First-principles data

Compound; Symmetry; Method; Remark; E_mix (ref. Ta5NbC6 and Cr5NbC6, both Pmmm) [meV atom⁻¹]
ordered Ta0.5Nb0.5Cr2C3; Pmmm; LDA; doubtful: it includes the strain energy of another functional's geometry; 37.55